Calculated properties

| crystal | case | theory | remark | Et − Ev (+2/0), a-InGaZnO4 [eV] |
|---|---|---|---|---|
| V_O near the a-SiO2/a-InGaZnO4 interface | 4.2 Å from interface 1 in a-InGaZnO4, coordinated by 1 Ga and 2 In | r2SCAN | one site in one model; one charge is only metastable; the glass itself may hold the carrier; a nearby site is lower; a lower state of another sort isn't counted; not converged with the cell's size; a lower structure may be missing; the same calculation in HSE06 missed its lab check | 1.65 |